At the DFT-r2SCAN level, interstitial Be in amorphous TaN (relaxed from the largest voids, mean over sites) (remark: a learned potential made the glass) shows a magnetic moment of Be (at rest) of 0.0 μB and a distance from Be to its nearest atom (at rest) of 1.68 Å.